Computed values

Crystal & Symmetry & System & Method & Principal ¹⁴N hyperfine value (smallest in size) [MHz] & Principal ¹⁴N hyperfine value (middle in size) [MHz] & Principal ¹⁴N hyperfine value (largest in size) [MHz] & Core-polarization part of the isotropic ¹⁴N hyperfine coupling [MHz] \\
\hline
wurtzite AlN & P63mc & Mg on Al's site next to Mg on Al's site, charge +1, spin 3/2, about C1 symmetry, nucleus: N with 2 Al at 1.87 to 1.88 Å and 2 Mg at 2.05 to 2.09 Å, with the most spin & HSE06 & -5.45 & -5.84 & 25.1 & -10.7 \\